CsSbO<sub>2</sub> (space group C2/c, #15) by r²SCAN+rVV10 -> net spin moment 0.00 μB per atom
Rb<sub>2</sub>PtI<sub>4</sub> (space group P4/mmm, #123) by r²SCAN+rVV10 -> net spin moment 0.00 μB per atom
BiGaO<sub>3</sub> (space group Pmc2<sub>1</sub>, #26) by DFT-r2SCAN -> net spin moment 0.00 μB per atom
Ti<sub>2</sub>Ni<sub>3</sub>Pd<sub>3</sub> (space group P6<sub>3</sub>/mmc, #194) by DFT-r2SCAN -> net spin moment 0.00 μB per atom
Cs<sub>2</sub>PdICl<sub>5</sub> (space group I4mm, #107) by r²SCAN+rVV10 -> net spin moment 0.00 μB per atom
NaAlTe<sub>2</sub> (space group C2/c, #15) by r²SCAN+rVV10 -> net spin moment 0.00 μB per atom
Ni<sub>2</sub>CrSbO<sub>6</sub> (space group R3, #146) by r²SCAN+U -> net spin moment 0.10 μB per atom
BaSr<sub>3</sub>Cu<sub>8</sub>O<sub>16</sub> (space group P-4, #81) by DFT-r2SCAN -> net spin moment 0.00 μB per atom
GeH<sub>2</sub> (space group Cmcm, #63) by r²SCAN+rVV10 -> net spin moment 0.00 μB per atom
CsGeCl3 (space group Cmc21) by r²SCAN+rVV10 -> net spin moment 0.00 μB per atom
YNi2Zn3 (space group P6/mmm) by r²SCAN+rVV10 -> net spin moment 0.00 μB per atom
SrHgOSe (space group R3m, #160) by DFT (LDA) -> net spin moment 0.00 μB per atom
vacancy-ordered double perovskite Cs<sub>2</sub>HfCl<sub>6</sub> by r²SCAN+rVV10 -> net spin moment 0.00 μB per atom
Tl<sub>2</sub>CdSe<sub>2</sub> (space group Ibam, #72) by r²SCAN+rVV10 -> net spin moment 0.00 μB per atom
La3Yb (space group Pm-3m) by DFT-r2SCAN -> net spin moment 0.00 μB per atom
AuI<sub>2</sub>Cl (space group C2/m, #12) by r²SCAN+rVV10 -> net spin moment 0.00 μB per atom
HfTe<sub>3</sub> (space group C2/m, #12) by rev-vdW-DF2 -> net spin moment 0.00 μB per atom
NaBeH<sub>3</sub> (space group Immm, #71) by DFT-HSE06 -> net spin moment 0.00 μB per atom
ScNiAs (space group P-62m, #189) by r²SCAN+rVV10 -> net spin moment 0.00 μB per atom
BaPt4Ge12 (space group Im-3) by DFT-PBE -> net spin moment 0.00 μB per atom
Ba<sub>5</sub>In<sub>5</sub>Pb (space group P-6m2, #187) by DFT-r2SCAN -> net spin moment 0.00 μB per atom
LuTiO<sub>3</sub>Br (space group C2/m, #12) by DFT-r2SCAN -> net spin moment 0.00 μB per atom
SrMg<sub>3</sub>Tl (space group P4/nmm, #129) by DFT-r2SCAN -> net spin moment 0.00 μB per atom
Nb<sub>2</sub>MoGe (space group Ama2, #40) by DFT-r2SCAN -> net spin moment 0.00 μB per atom